DFT results

According to HSE06 hybrid DFT, Cs2AgCl3 (012) [Pnma, no. 62] (top layer Cs, then AgCl2, Cs and Cl, from the bulk band edges) has an electron affinity χ of 1.61 eV. According to r2SCAN meta-GGA, MgZnS2 (010) [Pmc2_1, no. 26] (top layer ZnS, then MgS, from the bulk band edges) has an electron affinity χ of 3.63 eV. At the HSE06 hybrid DFT level, the (210) surface of rock-salt YN [Fm-3m] (ending in YN over YN, from the bulk band edges) shows an electron affinity χ of 2.59 eV. According to r2SCAN meta-GGA, perovskite CaHfS3 (100) (top layer 2 S, then Ca, from the bulk band edges) has an electron affinity χ of 4.48 eV. At the r2SCAN+rVV10 level, Ca3MgTe4 (001) [P4/mmm, no. 123] (top layer MgTe, then CaTe, from the bulk band edges) shows an electron affinity χ of 3.70 eV. At the r2SCAN meta-GGA level, Cu2ZrF8 (011) [I222, no. 23] (top layer F, then CuF, from the bulk band edges) shows an electron affinity χ of 7.51 eV. At the r2SCAN meta-GGA level, Ti2Pt2GaSb (001) [I-42d, no. 122] (top layer Ti2GaSb, then 2 Pt, from the bulk band edges) shows an electron affinity χ of 3.53 eV. At the HSE06 hybrid DFT level, Tb3InS6 (010) [Pnnm, no. 58] (top layer Tb, then S and S, from the bulk band edges) (remark: 4f levels left out) shows an electron affinity χ of 3.62 eV. At the r2SCAN+U level, the (0001) surface of CaCo(CO3)2 [R-3] (ending in half a plane of Co over CO3, from the bulk band edges) shows an electron affinity χ of 2.89 eV. According to r2SCAN meta-GGA, Re3S4Br (010) [P2_1/c, no. 14] (top layer S, then S and ReBr, from the bulk band edges) has an electron affinity χ of 4.29 eV. According to HSE06 hybrid DFT, the (010) surface of MnSb2F12 [P-1] (ending in half a plane of F over Sb, half a plane of F and Mn, from the bulk band edges) has an electron affinity χ of 5.80 eV. According to r2SCAN meta-GGA, MgMo2O7 (001) [P2_1/c, no. 14] (top layer O, then O and MgO2, from the bulk band edges) has an electron affinity χ of 3.76 eV. According to HSE06 hybrid DFT, the (110) surface of Ca3Al2P4 [C2/c] (ending in AlP over Ca, from the bulk band edges) has an electron affinity χ of 2.38 eV. Measurements on PbSe (Fm-3m) find an electron affinity of 4.2 eV. At the HSE06 hybrid DFT level, PbSe (131) [Cmcm, no. 63] (top layer PbSe, then PbSe, from the bulk band edges) shows an electron affinity χ of 3.66 eV. According to r2SCAN+rVV10, the (10-1) surface of KSb2Se4 [P-1] (ending in K over Se, from the bulk band edges) has an electron affinity χ of 2.99 eV. At the HSE06 hybrid DFT level, the (100) surface of BaGa2Sb2 [Pnma] (ending in Sb over Ga, from the bulk band edges) shows an electron affinity χ of 4.23 eV.